First-principles data

compound, symmetry, method, remark, result
SrNbPS₂, P4/mmm, SevenNet-l3i5 (machine-learned potential), without LO-TO splitting, maximum zone-center phonon frequency (no LO-TO splitting) 375 1/cm
Ta3W2Mo4, P-3m1, HSE06 hybrid DFT, -, calculated band gap 0.00 eV